Calculated properties

Bi2InLiK2 (Ibam, orthorhombic) by r2SCAN+rVV10 → distance to the next valence band 0.05 eV
CdTlBr2Cl (P4/mmm, tetragonal) by r2SCAN+rVV10 → distance to the next valence band 0.10 eV
CuPS4 (C2/c, monoclinic) by r2SCAN+rVV10 → distance to the next valence band 0.00 eV
C24H27N3O8SZn (P1, triclinic) by r2SCAN+rVV10 → distance to the next valence band 0.03 eV
YPm2Cs3S6 (C2/m, monoclinic) by r2SCAN+rVV10 → distance to the next valence band 0.00 eV
LaPb2SbO6 (R-3, rhombohedral) by r²SCAN → distance to the next valence band 0.00 eV
Ba5Hf4S13 (I4/mmm) by r2SCAN+rVV10 → distance to the next valence band 0.00 eV
Ba6N3Br2Cl (P-3m1, trigonal) by r2SCAN+rVV10 → distance to the next valence band 0.01 eV
ZrAg2Cs2S4 (P42/mcm, tetragonal) by r2SCAN+rVV10 → distance to the next valence band 0.00 eV
RbHf2P3O12 (R-3c, rhombohedral) by r²SCAN → distance to the next valence band 0.00 eV
CsOH (Pnma, orthorhombic) by r²SCAN → distance to the next valence band 0.00 eV
ZnMg3Te4 (P-43m, cubic) by r2SCAN+rVV10 → distance to the next valence band 0.00 eV
WNbCsO6 (Imma, orthorhombic) by r²SCAN → distance to the next valence band 0.00 eV
ZnBe2H6 (Ibam, orthorhombic) by r²SCAN → distance to the next valence band 0.14 eV
C11H11N3O2S (P-1, triclinic) by r2SCAN+rVV10 → distance to the next valence band 0.24 eV
InTlK2Cl6 (R3, rhombohedral) by r2SCAN+rVV10 → distance to the next valence band 0.91 eV
Al5Y9S21 (R3, rhombohedral) by r²SCAN → distance to the next valence band 0.00 eV
AuRb3Br6 (Immm, orthorhombic) by r2SCAN+rVV10 → distance to the next valence band 0.00 eV
Sr2TeS (R-3m, rhombohedral) by r2SCAN+rVV10 → distance to the next valence band 0.00 eV
Ho4Ba3O9 (R32, rhombohedral) by r²SCAN → distance to the next valence band 0.03 eV
C12H8N6 (P21/c, monoclinic) by r2SCAN+rVV10 → distance to the next valence band 0.00 eV
KTlB2H8 (R-3m, rhombohedral) by r²SCAN → distance to the next valence band 0.95 eV
CrHoO4Br (C2/m, monoclinic) by r²SCAN → distance to the next valence band 0.74 eV
C11H11NO4 (P-1, triclinic) by r2SCAN+rVV10 → distance to the next valence band 0.30 eV